| crystal | space group | case | functional | remark | result |
|---|---|---|---|---|---|
| single Mg atom adsorbed on Pt(111) | - | - | r2SCAN+rVV10 | the program warned about an electronic state | shortest interatomic distance to Pt at the equilibrium adsorption site (lowest in energy) 2.54 Å; perpendicular height over the clean surface's highest atom, in the most favorable site 1.96 Å; Bader charge at the lowest-energy site 1.47 e; abs(ms) of the adatom from Hirshfeld partitioning, lowest-energy adsorption site 0.00 μ_B; hcp-site energy referenced to the fcc site -0.040 eV |
| monoclinic InGaZnO4 | P2/m, no. 10 | F-Li pair (F_O–Li_Zn), with its cations ordered, on the O site with 3 In + 1 Zn neighbours at a mean 2.12 Å, net spin 2 μB at charge +2 and 1 μB at charge +1 | DD-r2SCAN | from an extrapolated curve; such values missed their lab check | relaxation energy in charge state +2, from the equilibrium geometry of charge state +1 1.05 eV; HR factor, q = +2, starting at the q = +1 geometry 30 |
| bare TiN(100) | - | ordered monolayer of the sulfonic acid C10H5F17O3S (R-SO3H → RSO3* + ½ H2, R = 1H,1H,2H,2H-perfluorodecyl), 2.8 molecules per nm², 1 per cell | r2SCAN+rVV10 on rev-vdW-DF2 geometries | not checked against measurements | energy change per molecule on reaction of the gas with the uncoated surface (negative if energy is released) -3.84 eV; φ (uncoated substrate) 2.79 eV |
| Ti substituting for Co at the coincidence interface of Si-terminated CoSi2(111) with Ti(0001) | - | one solute atom per 0.86 nm², matched at 7:12 surface cells, rotated by 10.9°, Ti strained by -2.2% and -2.2% | RPBE | the same calculation in r2SCAN missed its lab check; an idealized interface, with no sites tried inside the Ti; the partner has distorted; the interface was relaxed in a higher electronic state; the conductor would break within itself first | Rice-Wang embrittlement energy per solute atom, signed negative for embrittlers and positive for cohesion enhancers, solute ending up on the CoSi2 fracture surface -0.23 eV |
| amorphous In2O3 | - | In atom (bonded to 5 O; 2.57 Å from the defect) at interstitial H (charge +1; as a hydroxyl; nearest metals In at 2.6 Å, In at 2.6 Å, In at 2.6 Å, In at 2.7 Å and In at 2.8 Å) | HSE06 on r2SCAN geometries | such values missed their lab check, which had only other elements; a learned potential made the glass | quadrupole coupling constant C_Q of ¹¹⁵In -141 MHz |
| Zn substituting for Co at the coincidence interface of Si-terminated CoSi2(111) with β-Si3N4(0001) | - | substituting on the most compressed Co site, one solute atom per 0.49 nm², matched at 4:1 surface cells, rotated by 0°, Si3N4 strained by -1.2% and -1.2% | r2SCAN | not checked against measurements; an idealized interface, with no sites tried inside the Si3N4; depends on the coverage, as the cell is narrow | energy of the segregated solute minus that of the solute on a substitutional site in bulk CoSi2 0.21 eV |
| thermal ALD of Ir on Ir(211) using Ir(acac)3 and N2H4 | - | doses: 10 Pa for 2 s then 100 Pa for 10 s, with 5 s purges, acac: acetylacetonate | a mean-field microkinetic model on r2SCAN+rVV10//rev-vdW-DF2 (worse than guessing on published processes) | this model missed its lab check; every site acts as a step edge in the model; the model has no sink for the precursor's carbon, so any that stays limits growth | ALD window start temperature (temperature scan 50 to 400 °C) 375 °C |
| silicon–silicon bond cleavage of Si(OH)3–SiH2CH3 by HF2⁻ in water, modelling carbon-doped silicon | - | 3 further explicit waters, etchant at 1 mol/L, associative path | ωB97M-V/SMD//B3LYP-D4 | this method missed its lab check | electronic energy of the reactant complex relative to the isolated reactants -55.2 kJ mol⁻¹; relative electronic energy of TS1 (Si–F formation and H transfer, separated reactants set to zero) -10.4 kJ mol⁻¹; ΔE_elec of the intermediate (adduct) vs. separated reactants -40.7 kJ mol⁻¹; TS2 electronic energy relative to separated reactants (Si-Si bond breaking, H transfer) 19.1 kJ mol⁻¹; product complex (PC) electronic energy relative to infinitely separated reactants -176.5 kJ mol⁻¹ |